First-principles data

| Compound | Space group | System | Method | Remark | Result |
|---|---|---|---|---|---|
| Sc3ZrCo8 | R3m | neutral Sc vacancy (VSc) (next to 12 Co, 3 Sc and 1 Zr), 36-atom host supercell, chemical potentials taken from the elemental phases | r2SCAN+rVV10 | - | E_f -1.80 eV |
| La4Pt3AuGe8 | Cm | - | r2SCAN meta-GGA | - | mean interatomic distance between platinum and its 5 nearest neighbouring atoms 2.516 angstrom; mean interatomic distance between gold and its 5 nearest neighbouring atoms 2.607 angstrom |
| Sr2Sc2O5(110) | C2/m | 7.7 Å thick film | DFT (PBEsol) | - | electron affinity 1.04 eV |
| TiNb2C2 | C2/c | Si substituting for C, 1 in 12 | GAM | - | electronic density of states near the Fermi level (within about 0.4 eV) 0.540 states/eV per atom |
| RbNaMgO2 | - | film, in (001) orientation,, slab thickness of about 9 Å, indexed in the ordered cell, Rb atoms nearest the surface replaced with Cs | r2SCAN meta-GGA | - | electron affinity 1.20 eV |
| PbSn4Se5 | C2/m | - | r2SCAN meta-GGA | - | atomic volume 27.7 Å3/atom |
| BiInO3 | R3c | - | r2SCAN meta-GGA | - | calculated minimum direct band gap 3.725 eV |
| CsAgBr2Cl | I4/mmm | Se on the Cl site (SeCl), 1-in-6 replacement | r2SCAN meta-GGA | - | net spin magnetic moment per cell 0.905 μ_B |
| CmPd3 | Pm-3m | (111) surface, 9.4 Å film | DFT (PBEsol) | not the ground state | mean nearest-neighbor separation 2.819 angstrom; slab thickness between the outermost nuclei 7.267 angstrom; shortest interatomic distance d_min 2.802 angstrom |
| HgGeSb2(110) | I-42d | 11.2 Å thick film | HSE06 hybrid DFT | - | calculated energy band gap 0.48 eV |
| SrRuPb2O6(001) | P2_1/c | 4.1 Å thick film | r2SCAN meta-GGA | - | ionisation energy 4.45 eV |
| SbTeBr | P3m1 | - | LAK | - | m_h* (harmonic average over directions) 0.711 m_e |
| Pb2Hg2SeS3 | P3m1 | - | HSE06 hybrid DFT | - | mixing enthalpy with respect to P3m1 PbHgS2 and P3m1 PbHgSe2 3.940 meV per atom |
| KNaLiNiO2 | I-4m2 | - | HSE06 hybrid DFT | - | atomic volume 14.9 Å3/atom |
| Li2O | Fm-3m | Pd substituting for Li, 1 in 32 | r2SCAN meta-GGA | - | net spin magnetic moment per cell 1 μ_B; max. atomic spin moment m_s 0.607 μ_B |
| tetragonal BaMoO4(001) | - | 6.3 Å thick film | MACE-MPA-0 (machine-learned potential) | - | surface energy per unit area 0.38 J/m2 |
| TlFeS2(100) | C2/m | 15.1 Å thick film | HSE06 hybrid DFT | not the ground state; doubtful: it includes the strain energy of another functional's geometry | surface energy per unit area 0.09 J/m2 |
| FrK2CrO4(100) | I-42m | 15.9 Å thick film | DFT (PBEsol) | - | surface energy per unit area 0.32 J/m2 |
| Sr2FeTaO6 | - | (010) film, about 11 Å thick | DFT (PBEsol) | not the ground state | ionisation energy 4.69 eV |
| Ti6W3Co2Ni | Cmmm | - | BLYP | doubtful: it includes the strain energy of another functional's geometry | mixing enthalpy with respect to P4/mmm Ti2WCo and P4/mmm Ti2WNi 6.346 meV per atom |
| Li4Ca3Si2N6 | C2/m | neutral Li-on-Ca antisite (8-fold site), 30-atom cell | r2SCAN meta-GGA | doubtful: the moment doesn't fit the electron count, so bands are partly filled on this k-mesh | net spin magnetic moment per cell 0.668 μ_B; max. atomic spin moment m_s 0.056 μ_B |
| PuH3 | P-3m1 | - | DFT-LDA | - | electronic density of states near the Fermi level (within about 0.4 eV) 1.298 states/eV per atom; max. atomic spin moment m_s 3.854 μ_B |
| ZnHg3S2Se2 | C2 | - | DFT (PBEsol) | - | E_f -0.32 eV/atom |
| CaMg8Pd4 | C2/m | Eu on the Ca site (EuCa), 1-in-4 replacement | r2SCAN meta-GGA | - | electronic density of states near the Fermi level (within about 0.4 eV) 0.487 states/eV per atom; near-E_F spin polarization 19.28 %; net spin magnetic moment per cell 7.721 μ_B; max. atomic spin moment m_s 6.954 μ_B |